crystal & case & functional & remark & E$_{des}$(etch product) [eV] \\
\hline
six-coordinate site of α-AlF$_{3}$(01$\bar{1}$2) & reaction Al(HCOO)3* → Al vacancy + Al(HCOO)3(g) at a top Al atom (originally bonded to 6 F), simulation cell with a 1.92 nm² cross-section parallel to the surface & r²SCAN+rVV10 & not checked against measurements; a state may be metastable & 6.70 \\
β-ZrF$_{4}$(100) decorated with a single ZrF$_{4}$ unit & reaction Zr(THF)2* + 4 F* → ZrF4(THF)2(g) at the added Zr atom (originally bonded to 6 F), simulation cell with a 1.54 nm² cross-section parallel to the surface & ωB97M-V//r²SCAN+rVV10 & not checked against measurements; a state may be metastable & 3.13 \\